Computed values

According to HSE06, near-interfacial V_O defect with one N atom added, a-HfO2 on a-InGa3Zn2O8 (d_int = 1.4 Å (in a-InGa3Zn2O8, from interface #1)) (remark: one site in one model; includes a wider rearrangement of the stack; a lower state of another sort isn't counted; a lower structure may be missing; the passivant doesn't stay bonded at the defect; its depth differs with its charge; not checked against measurements) has a binding energy E_b referenced to an isolated N atom, positive for a bound state, for the Fermi level at the valence band maximum of amorphous InGa3Zn2O8 of 9.98 eV and a detachment energy of nitrogen as a free atom when the Fermi level lies at midgap of amorphous InGa3Zn2O8 of 5.69 eV.
At the r²SCAN level, near-interfacial V_O defect with one N atom added, a-La2O3 on a-HfO2 (d_int = 0.5 Å (in a-HfO2, from interface #1)) (remark: one site in one model; a lower structure may be missing; includes a wider rearrangement of the stack; not checked against measurements) shows an E_b(N) at constant q = +2 (vs. free N atom, E_b > 0 means bound) of 2.13 eV and a binding energy E_b referenced to an isolated N atom, positive for a bound state, for the Fermi level at the valence band maximum of amorphous La2O3 of 5.26 eV.
According to r²SCAN, a regular Si-Si bond with added N near the interface of SiO2 on Si0.5Ge0.5(001) strained to Si (at a depth of 1.6 Å in the Si0.5Ge0.5 from interface 1) (remark: one site in one model; the defect moves or rebonds away from this site; not checked against measurements) has an E_b(N) at constant q = +1 (vs. free N atom, E_b > 0 means bound) of 7.95 eV, a binding energy relative to an isolated N atom (positive if bound) with the Fermi level at the valence band maximum of Si0.5Ge0.5 of 6.39 eV and a N binding energy E_b (free-atom reference, positive if bound, E_F at Si0.5Ge0.5 midgap) of 6.18 eV.